Calculated properties

| crystal | space group | case | theory | remark | substitution energy [eV] |
|---|---|---|---|---|---|
| copper(I) tetrathiophosphate | Pmn2_1 | Se substituting for S (site 1 of 3), 1 in 16 | HSE06 hybrid DFT | doubtful: it includes the strain energy of another functional's geometry | 0.4 |
| fluorite-type platinum dialuminide | - | Bi substituting for Pt, 1 in 16 | r2SCAN+SOC | - | 3.2 |
| AgInTe2 | I-42d | Au substituting for Ag, 1 in 8 | HSE06 hybrid DFT | doubtful: it includes the strain energy of another functional's geometry | 0.3 |
| FeCo5 | P-62m | Ru substituting for Fe, 1 in 6 | DFT (PBEsol) | - | 0.4 |
| wurtzite-stannite Cu2ZnGeS4 | Pmn21 | Si substituting for S (site 1 of 3), 1 in 16 | DFT (PBEsol) | - | 2.4 |
| CdPb3Se6Sn2 | P1 | Li substituting for Pb (site 1 of 3), 1 in 6 | r2SCAN meta-GGA | - | -0.7 |
| B2 nickel monoaluminide | Pm-3m | Ru substituting for Ni, 1 in 16 | optB88-vdW | doubtful: it includes the strain energy of another functional's geometry | 0.0 |
| LaNi4Cu | F-43m | Co substituting for Cu, 1 in 4 | MACE-MPA-0 (machine-learned potential) | - | 1.1 |
| NbZn6Zr | P4/mmm | Mg substituting for Zn (next to 4 Nb and 8 Zn), 1 in 24 | r2SCAN meta-GGA | - | 0.4 |
| Ag5Pd4Sn3 | P3m1 | Li substituting for Ag (site 2 of 5), 1 in 20 | r2SCAN meta-GGA | - | -0.7 |
| Cu3Sn | P63/mmc | Ta substituting for Cu, 1 in 18 | r2SCAN+SOC | doubtful | 1.3 |
| zinc-blende aluminum monophosphide | F-43m | W substituting for Al, 1 in 27 | optB88-vdW | doubtful: it includes the strain energy of another functional's geometry | 4.0 |
| CsRbAuP | Amm2 | Te substituting for P (6-fold site), 1 in 8 | DFT-LDA | doubtful: it includes the strain energy of another functional's geometry | 0.0 |
| Al2As5BIn2 | R3m | Ge substituting for In (site 2 of 2), 1 in 8 | mBEEF | doubtful: it includes the strain energy of another functional's geometry | 0.9 |
| Tl2AlF5 | Cmcm | Zn substituting for Tl, 1 in 8 | HSE06 hybrid DFT | - | 1.7 |
| AuClRb2 | R-3m | Se substituting for Cl, 1 in 7 | DFT (PBEsol) | - | 3.3 |
| YSc2Pd4Zn | R-3m | Lu substituting for Y, 1 in 4 | BEEF-vdW | doubtful: it includes the strain energy of another functional's geometry | -0.1 |
| Ag2AsS4Zn | I-4 | Se substituting for As, 1 in 4 | r2SCAN+SOC | doubtful: the cells may differ in a second way, such as a distortion that only some of them made, so their differences needn't come from the stated change | 1.2 |
| BaIn2S2Se2 | Cccm | N substituting for S, 1 in 8 | HSE06 hybrid DFT | - | 4.1 |
| Nb2O7Sr3 | I4/mmm | vanadium substituting for Nb, 1 in 4 | GAM | - | -0.6 |
| monoclinic fergusonite lutetium orthoniobate | - | Ag substituting for Nb, 1 in 4 | N12 | - | 12.8 |
| Au6Cu5 | Immm | Zn substituting for Au (next to 5 Au and 6 Cu), 1 in 18 | r2SCAN+SOC | doubtful: it includes the strain energy of another functional's geometry | -0.2 |
| chalcopyrite zinc tin diarsenide | I-42d | Pt substituting for Zn, 1 in 8 | DFT (PBEsol) | doubtful | 0.6 |
| Ba2GeP2 | P2_1/c | Al substituting for Ge, 1 in 8 | SevenNet-0 (machine-learned potential) | - | -0.4 |